First-principles data

| crystal | symmetry | theory | volumetric mass density [g/cm³] | ΔE vs. competing phases [meV atom⁻¹] | atomization energy per atom [eV atom⁻¹] | total DOS at the Fermi energy [per eV per atom] |
|---|---|---|---|---|---|---|
| MnAl15Sb12As4 | R3m | r2SCAN+rVV10 | 4.19 | 57 | 3.57 | 0.13 |
| Y2Ni2Al | Immm | r²SCAN | 5.73 | -11 | 4.75 | 0.58 |